First-principles data

NaGaTe2 (space group I4/mcm), temperature: 300 by Boltzmann equation in PET-MAD, on a structure that the potential relaxed and DFT didn't -> wave-like tunneling fraction of κ_L at 300 K from the Boltzmann transport equation with a machine learning potential 11.43 %, four-phonon scattering fraction for heat-carrying phonons at 300 K (BTE, MLIP) 30.1 %, phonon MFP at 50% of cumulative κ_L at 300 K from the Boltzmann transport equation with an MLIP 5.1 nm, MLIP lattice thermal conductivity in the a direction at 300 K from the phonon BTE 0.50 W/m·K, bb component of the lattice thermal conductivity tensor at 300 K (BTE with MLIP force constants) 0.50 W/m·K, κ_L along c at 300 K (MLIP-BTE) 1.81 W/m·K
Zn2GeSiSb4 (space group I-4) by r2SCAN -> cell volume per atom 27.9 Å3/atom
Ca3Ta2O8 (space group I41/a) by DD-r2SCANH with spin-orbit coupling -> E_g^dir − E_g (DD-r2SCANH) 0.04 eV
PdSnSe2 (space group Pmn21), (111) surface by RPBE -> surface formation energy 0.20 J m⁻²
Mg2Ag5Sn (space group Pbam), (201) surface by r2SCAN -> WF 4.30 eV
CaZrN2 (space group R-3m), (10-14) surface by r2SCAN -> IP 3.44 eV
Ti4TaMo (space group C2/m) by r2SCAN (remark: the magnetic order is undecided) -> net magnetic moment μ 0.00 Bohr magnetons per atom
ordered In0.75Ga0.25N (space group Cm) by HSE06 -> E_form -0.04 eV/atom
Mg2PdCu3 (space group R-3m), (11-26) surface by r2SCAN -> WF 3.94 eV
(103) PbLu2O2 surface (space group I4/mmm) by r2SCAN -> WF 3.49 eV
(101) Cu2Ga2Te3S surface (space group C2) by RPBE -> RPBE ΔE_ads(*C) 4.39 eV
(10-10) Ag2InGaO4 surface (space group P-3m1) by the study of adsorption in HSE06+D4 (starting from r2SCAN's structures) -> energy of adsorption of CO from the D4-corrected HSE06 hybrid functional -0.41 eV
ordered Rb0.5Na2.5As (space group P3m1) by r2SCAN+rVV10 -> density ρ 2.59 g cm⁻³, E_compound − E_competing phases 31 meV/atom, atomization energy per atom 2.07 eV/atom
(101) CaPd2Cu surface (space group I4/mmm) by r2SCAN -> WF 3.07 eV
Zr3Si (space group P42/n) by r2SCAN, quasi-harmonic to first order -> r2SCAN-calculated average linear thermal expansivity at T = 300 K 7.2 ppm/°C, average linear thermal expansion coefficient from 300 to 1000 K calculated with r2SCAN 7.8 ppm/°C, average Grüneisen parameter at 300 K (r2SCAN) 1.33, (∂P/∂T)_V at 300 K (r2SCAN) 2.53 MPa/K
(100) HfTiN surface (space group Cmmm) by RPBE -> energy of adsorption of CO (GGA-RPBE) -2.087 eV
calcite-type VBO3 (space group R-3c), (10-14) surface by r2SCAN+U+rVV10 -> IP 5.79 eV
KNiIO6 (space group P312) by r2SCAN+U -> bulk elastic modulus 63 GPa
Ba3NbO6 (space group P1) by r2SCAN -> density ρ 5.70 g cm⁻³, E_compound − E_competing phases 93 meV/atom, atomization energy per atom 5.82 eV/atom
SrPd4P3 (space group P4/mmm) by r2SCAN -> density ρ 7.52 g cm⁻³, E_compound − E_competing phases 54 meV/atom, atomization energy per atom 4.26 eV/atom, density of states at the Fermi level 0.52 per eV per atom
CaRhZn2 (space group Cmcm) by r2SCAN -> net magnetic moment μ 0.00 Bohr magnetons per atom
Sc2TiPt3 (space group P4/mmm) by r2SCAN+rVV10 -> bulk elastic modulus 161 GPa
NaLiSe (space group Pnma), As-on-Se substitution (AsSe) by r2SCAN+rVV10, against HSE06's band edges -> depth of the deepest CTL from the closest band edge 1.43 eV, donor transition level below the conduction band minimum 3.04 eV, acceptor transition level of the dopant relative to the valence-band maximum 1.43 eV
PbYO (space group P4/nmm) by r2SCAN -> density ρ 8.22 g cm⁻³, E_compound − E_competing phases 6 meV/atom, atomization energy per atom 5.59 eV/atom, density of states at the Fermi level 0.18 per eV per atom